DFT results

With HSE06-D3//r2SCAN+rVV10, we obtain for atomic H adsorbed on bare MgO(100) (coverage 0.71 per nm²) (remark: not checked against measurements) an E_ad (negative values indicate attraction to the surface) of -0.62 eV and an adsorption energy with respect to 1/2 H₂(g) of 1.64 eV.